Simulation summary

Be-doped BAs (10^18.45 cm⁻³) grown at 900 °C with an anion share of 1 by r2SCAN -> log10 of the free hole concentration p in cm⁻³ 18.33, supersaturation Δμ -0.483 eV